bond scission of adsorbed CCHCHCHO that gives CHCHCHC* and O* on platinum (111) by optB88-vdW//rev-vdW-DF2 (remark: not checked against measurements) => Δ_rE for separately adsorbed species 0.47 eV
the reaction CH3CH2I* → C2H5* + I* on Ru(0001) precovered with 2.0 CH2CHCHCH2 per nm², 1.02 nm² cell by optB88-vdW//rev-vdW-DF2 (remark: not checked against measurements) => Δ_rE for separately adsorbed species -1.59 eV
clean GaN(0001) with N adatoms, strained by −1.5% in its plane, reaction 2 N (adatoms) → N2(g) (desorption of a group V dimer) at two adatoms in neighbouring hollows (bare N and bare N), not counting the cost of moving one adatom there from the 2×2 pattern, 1.02 nm² cell by RPBE//r²SCAN+rVV10 (remark: not checked against measurements) => ΔE_rxn (separated products) -0.53 eV
the reaction Al(CH3)Cl2* → AlCl2* + CH3* on Al-terminated Ni2Al3(10-11) by optB88-vdW//rev-vdW-DF2 (remark: this method puts whole depositions too far uphill) => Δ_rE for separately adsorbed species 0.32 eV
the reaction Al(CH3CH(CH2)CH3)2* + RuF5* → Al(CH3CH(CH2)CH3)2F* + RuF4* on Al/Ru-terminated RuAl(110) by RPBE//rev-vdW-DF2 (remark: this method puts whole depositions too far uphill) => Δ_rE for separately adsorbed species -1.42 eV
elementary step CHOH* → HCO* + H* on D0₂₃-type ZrAl3(110) with Al termination by r²SCAN+rVV10//rev-vdW-DF2 (remark: not checked against measurements) => Δ_rE for separately adsorbed species -0.77 eV
elementary step CH3F* → CH3* + F* on the Si-terminated (210) surface of HfSi (cell with b < c < a) by optB88-vdW//rev-vdW-DF2 (remark: not checked against measurements) => Δ_rE for separately adsorbed species -1.77 eV
scission of surface-bound CH3C(O)2CHC(C)O into surface-bound CH3C(O)O and CHC(C)O on Ir(100) by RPBE//rev-vdW-DF2 (remark: not checked against measurements) => Δ_rE for separately adsorbed species -1.12 eV
reaction Ni(dmap)2* → Ni(dmap)* + dmap* on Al-terminated NiAl(100), dmap: 1-dimethylamino-2-propoxide by optB88-vdW//rev-vdW-DF2 (remark: this method puts whole depositions too far uphill; a bond is so stretched that an adsorbate may be little more than its pieces) => Δ_rE for separately adsorbed species -0.75 eV
bond scission of adsorbed CHC(CF3)O that gives CC(CF3)O* and H* on rhodium (100) by RPBE//rev-vdW-DF2 (remark: not checked against measurements) => Δ_rE for separately adsorbed species 0.16 eV
formation of surface-bound Co(Me-amd) and CH3NC(CH3)NCH2 species from adsorbed Co(CH3NC(CH3)NCH2)(Me-amd) on the Co/Si-terminated CoSi2(110) facet, Me-amd: N,N'-dimethylacetamidinate by optB88-vdW//rev-vdW-DF2 (remark: this method puts whole depositions too far uphill) => Δ_rE for separately adsorbed species -2.26 eV
the reaction cyclo[C(CH3)N(CH3)SiN(CH3)]* → SiN(C(CH3)(NCH3))(CH3)* on Ni/Si-terminated NiSi(010) (axes b < a < c) by RPBE//rev-vdW-DF2 (remark: not checked against measurements) => Δ_rE for separately adsorbed species -1.01 eV